[MACE-MPA-0 (machine-learned potential)] Pd3V4Ti2 (space group Fmm2, No. 42): formation energy from the elements = -0.16 eV/atom
[rMS-RPBEl] Cu3Ag2Pt (space group Pmmm, No. 47) (remark: doubtful: it includes the strain energy of another functional's geometry): formation energy from the elements = 0.08 eV/atom
[TM] karelianite (vanadium trioxide) (remark: doubtful: it includes the strain energy of another functional's geometry): formation energy from the elements = -2.39 eV/atom [expt.: formation enthalpy = -1219.4 kJ/mol (298 K)]
[GAM] Ga6Ni5 (space group Immm, No. 71) (remark: doubtful: it includes the strain energy of another functional's geometry): formation energy from the elements = -0.57 eV/atom
[mBEEF] ZnMg3O4 (space group Imm2, No. 44) (remark: doubtful: it includes the strain energy of another functional's geometry): formation energy from the elements = -2.61 eV/atom
[PET-OMAD-S (machine-learned potential)] TiZr5C6 (space group C2/m, No. 12): formation energy from the elements = -0.90 eV/atom
[r2SCAN meta-GGA] V3Nb5C3N5 (space group P3m1, No. 156): formation energy from the elements = -0.90 eV/atom
[PET-MAD-S 1.6 (machine-learned potential)] Pt3Hf2CdMg (space group Pm, No. 6): formation energy from the elements = -0.88 eV/atom
[PET-OMat-S (machine-learned potential)] La4AuAg2Ga (space group R-3m): formation energy from the elements = -0.49 eV/atom
[DFT (PBEsol)] CdZnMg2SSe3 (space group Cm, No. 8): formation energy from the elements = -0.95 eV/atom
[HSE06 hybrid DFT] LaCo2SiP (space group I4mm) (remark: doubtful: it includes the strain energy of another functional's geometry): formation energy from the elements = -0.79 eV/atom
[r2SCAN+rVV10] Rb2RhCo2S4 (space group Fmmm) (remark: doubtful: it includes the strain energy of another functional's geometry): formation energy from the elements = -0.89 eV/atom
[r2SCAN+D3(BJ)] Cu3Pd3Pt (space group R-3, No. 148) (remark: doubtful: it includes the strain energy of another functional's geometry): formation energy from the elements = -0.09 eV/atom
[HSE06 hybrid DFT] HfBaAs2O8 (space group C2/m, No. 12): formation energy from the elements = -2.36 eV/atom
[MS-PBEl] Cu4AuAgI4Br4 (space group Imm2, No. 44) (remark: doubtful: it includes the strain energy of another functional's geometry): formation energy from the elements = -0.15 eV/atom
[vdW-DF-cx] GaS2 (space group P-1, No. 2), ultrathin sheet, number of layers: 1 (remark: doubtful: it includes the strain energy of another functional's geometry): formation energy from the elements = -0.48 eV/atom
[BEEF-vdW] TiZr3Se8 (space group R-3m, No. 166) (remark: doubtful: it includes the strain energy of another functional's geometry): formation energy from the elements = -1.25 eV/atom
[PET-OMAD-S (machine-learned potential)] Sc4As2PS (space group Imma): formation energy from the elements = -1.64 eV/atom
[BEEF-vdW] VMoS3Se (space group Pm, No. 6) (remark: doubtful: it includes the strain energy of another functional's geometry): formation energy from the elements = -0.81 eV/atom
[MACE-MPA-0 (machine-learned potential)] Ti4ZrHfN6 (space group Cm, No. 8): formation energy from the elements = -1.75 eV/atom
[DFT-LDA] Ag4LaMg5 (space group P4/mmm, No. 123) (remark: doubtful: it includes the strain energy of another functional's geometry): formation energy from the elements = -0.23 eV/atom
[PET-OMAD-S+D3(BJ) (machine-learned potential)] ZrS2I2 (space group P-1), sheet, 1 layer: formation energy from the elements = -1.16 eV/atom
[r2SCAN-L] Ag2Mg6Ba (space group P4/mmm, No. 123) (remark: doubtful: it includes the strain energy of another functional's geometry): formation energy from the elements = -0.12 eV/atom
[r2SCAN+rVV10] FeMn3B2C2 (space group Pm, No. 6): formation energy from the elements = -0.06 eV/atom
[MACE-MPA-0 (machine-learned potential)] tetragonal SrSnO3 (space group I4/mcm): formation energy from the elements = -2.38 eV/atom
[rev-vdW-DF2] NiSe6F2 (space group C2/m, No. 12): formation energy from the elements = -0.49 eV/atom
[DFT (PBEsol)] Rh4IrCo5La2 (space group C2/m, No. 12): formation energy from the elements = -0.11 eV/atom
[DFT-LDA] AlAuTe2 (space group I-42d, No. 122): formation energy from the elements = -0.13 eV/atom
[r2SCAN+D3(BJ)-ATM] CsNaCd2Sb2 (space group P-3m1): formation energy from the elements = -0.48 eV/atom
[DFT (PBEsol)] ZnCdSn2Sb4 (space group I-4): formation energy from the elements = 0.00 eV/atom
[r2SCAN meta-GGA] In3Te (space group Pnma, No. 62) (remark: doubtful): formation energy from the elements = -0.17 eV/atom
[OFR2] Sr3Mg2Cd2La (space group I4mm) (remark: doubtful: it includes the strain energy of another functional's geometry): formation energy from the elements = -0.18 eV/atom